At the GGA-PBE level, CrVPt2Cd2 (Cm) shows a D(E) averaged from about 0.4 eV below to about 0.4 eV above E_F of 0.900 states/eV per atom and a maximum local spin moment of 3.352 μB.

According to optB88-vdW, HfNbTi2O8 (Cmm2) (at 5 GPa) (remark: doubtful) has a D(E) averaged from about 0.4 eV below to about 0.4 eV above E_F of 0.344 states/eV per atom and a spin polarisation in the vicinity of the Fermi level of 35.15 %.

According to LDA, the sodium manganese vanadium oxide Na2Mn3VO8 (R-3m) (at 4 GPa) has a D(E) averaged from about 0.4 eV below to about 0.4 eV above E_F of 0.545 states/eV per atom, a spin polarisation in the vicinity of the Fermi level of -6.95 % and a maximum local spin moment of 2.553 μB.

At the GGA-PBE level, the tantalum zirconium nitride TaZrN2 (P-6) shows a D(E) averaged from about 0.4 eV below to about 0.4 eV above E_F of 0.406 states/eV per atom.

At the LDA level, AuCuSn2 (R-3) (+2% biaxial strain in the (0001) plane) shows a D(E) averaged from about 0.4 eV below to about 0.4 eV above E_F of 0.336 states/eV per atom, an energy relative to the unstrained structure of 7.412 meV atom⁻¹ and an avg. in-plane stress (+ = tension) of 3.066 GPa.

According to GGA-PBEsol, the manganese cobalt boride MnCo2B (Pnma) has a D(E) averaged from about 0.4 eV below to about 0.4 eV above E_F of 0.911 states/eV per atom, a spin polarisation in the vicinity of the Fermi level of -9.34 % and a maximum local spin moment of 2.644 μB.

According to GGA-PBEsol, ScTaNi2Ga2 (Pmc21) has a D(E) averaged from about 0.4 eV below to about 0.4 eV above E_F of 0.694 states/eV per atom.

According to rev-vdW-DF2, PdPt7GeSi7 (Pm) (+1.5% [001] uniaxial strain) has a D(E) averaged from about 0.4 eV below to about 0.4 eV above E_F of 0.285 states/eV per atom.